DFT results

With r²SCAN+rVV10, we obtain for SiMe2Cl2 adsorbed on β-Si3N4(0001) with 6.0 NH2 and 6.0 NH per nm² (coverage 0.67 per nm², intact) (remark: not checked against measurements) an adsorption energy (negative if bound) of -0.44 eV.
Calculations on silver on the silicon site in low quartz (silicon dioxide) (in its lowest form at each charge) with r²SCAN (remark: the supercell may bias an open shell's anisotropy; not checked against measurements) yield a slope of the formation energy with tensile biaxial strain in the (001) plane (charge -2, Fermi level at the valence band top) of -120 meV/%, a slope of the formation energy with tensile strain under uniaxial stress along [100] (charge -2, Fermi level at the valence band top, minimum over orientations) of -62 meV/% and a slope of the formation energy with tensile strain under uniaxial stress along [100] (charge -2, Fermi level at the valence band top, maximum over orientations) of -27 meV/%.
Calculations on an O atom (bonded to 1 Ga and 2 Zn; to 1 Ga and 3 Zn without the defect; 3.04 Å from the defect) at interstitial H (charge -1; as H on metal; nearest metals Zn at 1.7 Å, Zn at 2.0 Å, Zn at 2.2 Å, Zn at 3.0 Å and Ga at 3.2 Å) in a-Ga-Zn-O (cation ratio Ga:Zn = 1:5) with LAK on r²SCAN geometries (remark: such values missed their lab check; a learned potential made the glass; usually not the lowest form at this charge) yield a quadrupole coupling C_Q of ¹⁷O of 2.80 MHz.
With ωB97M-V//r²SCAN+rVV10, we obtain for the etch reaction GaF3(s) + HCl(g) → GaF2Cl(g) + HF(g) of GaF3(s) (space group R-3c) (remark: only r2SCAN+rVV10 has a lab check's verdict) an overall reaction energy per atom removed of 2.32 eV.
Calculations on an In atom (bonded to 5 O; 2.64 Å from the defect) at an O vacancy holding two H (charge +2; as one H on metal and a hydroxyl; the missing O was bonded to 2 In and 2 Zn; nearest metals In at 2.0 Å, In at 2.2 Å, Zn at 2.2 Å, Zn at 2.3 Å and Ga at 3.4 Å) in amorphous InGaZnO4 of low density (5.24 g/cm³) with r²SCAN (remark: not checked against measurements; a learned potential made the glass; without the cell's charged background, about 0.2 eV higher per unit of positive charge; with the core hole its sign may differ) yield an initial-state In 1s binding-energy shift (relative to its element's mean in the defect-free film) of 0.11 eV and an initial-state In 1s binding-energy shift (relative to the same atom without the defect) of 0.28 eV.
Calculations on an isolated neutral Li–Ge atom pair (lowest electronic state found, relative to the separate atoms) with scalar-relativistic Hartree-Fock (remark: not checked against measurements) yield an interaction energy (0.07 Å apart) of 11632.5 eV, an interaction energy (0.1 Å apart) of 6808.6 eV, an interaction energy (0.125 Å apart) of 4743.7 eV, an interaction energy (0.15 Å apart) of 3449.2 eV, an interaction energy (0.2 Å apart) of 1967.0 eV and an interaction energy (0.25 Å apart) of 1209.9 eV.
With r²SCAN+rVV10, we obtain for zb-GaN:Gd with Gd on 50% of cation sites (stress-free, one quasi-random Ga24Gd24N48 cell) (remark: not checked against measurements) a lattice constant a of 4.892 Å.
With PBE0-D3(BJ), we obtain for the gas-phase reaction Zr(NMe2)4(thf) → Zr(NMe2)4 + THF (thf: tetrahydrofuran) a Zr-O distance to the leaving ligand in the reactant of 2.491 Å, a total Wiberg-Mayer bond order to the leaving ligand of 0.18, a relaxed force constant of the bond that breaks of 40 N/m, a Bader charge on the leaving ligand in the reactant of 0.01 e and an electronic dissociation energy to unrelaxed fragments of 81 kJ/mol.